Computed values

| crystal | symmetry | case | theory | remark | result |
|---|---|---|---|---|---|
| YCoSb2 | P4/nmm | - | PBEsol+SOC | - | net moment 0.22 μB/atom |
| MnFe₂CoNi₂ (110) | P4/mmm | film thickness 5.2 Å | SOGGA | - | density of states within about 0.2 eV of the Fermi level 1.041 states/eV per atom; spin polarisation near the Fermi level -46.44 %; largest spin moment on one atom 3.842 μB |
| ordered AlP₀.₈Sb₀.₂ | I-4 | - | hybrid DFT (HSE06) | - | lattice constant a 8.857 Å; lattice constant c 5.610 Å; density 2.872 g/cm³; mean distance to the nearest neighbour 2.400 Å; shortest distance between two atoms 2.374 Å |
| Ta3Nb5P8 | P1 | neutral P vacancy (site 5 of 5), 32-atom cell, from the pure elements | DFT-LDA | doubtful: it includes the strain energy of another functional's geometry | defect formation energy 4.93 eV |
| Co2Pt | Pnma | - | DFT-LDA | - | net moment 1.25 μB/atom |
| Au₃Cd₅ | C2/c | Sn_Cd center (6-fold site), substituted fraction x = 1/20 | r2SCAN+SOC | doubtful: it includes the strain energy of another functional's geometry | substitution energy 0.67 eV |
| Hf₂ZnN | - | (11-20) slab, roughly 10 angstroms thick, using the ordered phase's crystallographic axes | DFT (r2SCAN) | - | work function 3.40 eV |
| Ba₂RhIr₃Sn₄ | P-4m2 | Vac_Ba (q = 0) center, supercell size: 30 atoms, reference: pure elements | DFT-LDA | doubtful: it includes the strain energy of another functional's geometry | defect formation energy 4.53 eV |
| ordered InP₀.₅Sb₀.₅ | P1 | Bi_Sb center (site 2 of 2), substituted fraction x = 1/9 | DFT (r2SCAN) | - | computed gap between filled and empty levels 0.178 eV |
| TaWMo₂N₄ | C2 | Vac_Mo (q = 0) center (site 1 of 2), 24 atoms per supercell | DFT (PBEsol) | - | density of states within about 0.4 eV of the Fermi level 0.338 states/eV per atom |
| CaPdIn₆ | P4/mmm | - | DFT (PBEsol) | - | volume 24.8 Å³/atom |
| LaSb₅O₁₂ | R-3m | Pb_Sb center (6-fold site), substituted fraction x = 1/10 | DFT (r2SCAN) | - | net spin moment of the cell 1 μB; largest spin moment on one atom 0.077 μB |
| Pt₄In (100) | I4/m | film thickness 12.5 Å | mBEEF | doubtful: it includes the strain energy of another functional's geometry | surface energy 1.49 J/m2 |
| Li2PdTeO6 | R3 | Br substituting for Te, 1 in 4 | DFT (r2SCAN) | - | substitution energy 7.11 eV |
| Ta₂Nb₅Rh | I4/mmm | Vac_Rh (q = 0) center, 32 atoms per supercell | DFT (r2SCAN) | - | mean outward shift of the defect site's first shell of neighbours -0.030 Å; largest shift of a host atom 0.041 Å |
| TaPd5Al4 | P4/mmm | (110) surface, 6.3 Å film | DFT (PBEsol) | - | surface energy 1.59 J/m2 |